Computed values

1. Cd(SH)Br (P6₃mc): r²SCAN+rVV10 K_0 26 GPa
2. Mg₄Ga₂N (I4₁/amd): r2SCAN formation energy from the elements -0.45 eV per atom
3. Tm₃Fe₂Ge₃ (Cmcm): r2SCAN (remark: 4f levels left out) calculated energy band gap 0.00 eV
4. Hf₂Pd₃Au (P4mm), non-spin-polarized: r2SCAN shear modulus G 66.7 GPa, elastic modulus 177 GPa
5. Sc₃Be₂Si₄ (C2/m): r2SCAN formation energy from the elements -0.63 eV per atom
6. YSc₃Ni₄ (R3̄m): r2SCAN net spin moment 0.00 μ_B/atom
7. Hf4S (P2/c): r²SCAN, from the Fermi surface direction-averaged plasma frequency 2.58 eV
8. Cr₅(PO₄)₄ (P1̄): r²SCAN+U mean free path at which the normalized cumulative κ_ph reaches 0.5 at room temperature in r²SCAN+U BTE calculations 27.2 nm, relative weight of four-phonon processes in the scattering of heat-conducting phonons at room temperature (r2SCAN+U Boltzmann transport) 19.3 %
9. Pa3Al (I4/mmm): Ziman's formula (on r²SCAN's electron-phonon coupling, with PBEsol's spin-orbit correction) relative increase in electron-phonon resistivity with temperature at room temperature in r²SCAN (spin-orbit correction included, if any) 0.348 % per K
10. Ca3Ag2In9 (Immm): Meep, on r²SCAN wire-grid polarizer extinction ratio at 193 nm 4.3 dB, transmission of the wire grid at 193 nm 25 %
11. LaY₃Sc₄O₁₂ (Pm): r2SCAN net spin moment 0.00 μ_B/atom
12. Y₂NiZn (Amm2): r²SCAN, quasi-harmonic to first order r²SCAN orientation-averaged coefficient of linear thermal expansion at room temperature 11.96 ppm/K, average linear thermal expansion coefficient from 300 to 1000 K calculated with r2SCAN 12.5 ppm/K, thermodynamic Gruneisen parameter γ_th at room temperature from the r2SCAN meta-GGA 1.26, thermal pressure coefficient αK_T at room temperature calculated with r²SCAN 2.38 MPa/K